First-principles data

rhombohedral AuBiS2 (R-3m, rhombohedral), -0.75% biaxial strain parallel to (0001) by WC → strain energy E_s 0.469 meV per atom, average of the two in-plane principal stresses (tension taken as positive) -0.343 GPa
monoclinic GeN2OSi (Cm, monoclinic), +1.5% biaxial strain parallel to (001) by DFT-PBEsol → strain energy E_s 4.690 meV per atom, average of the two in-plane principal stresses (tension taken as positive) 3.886 GPa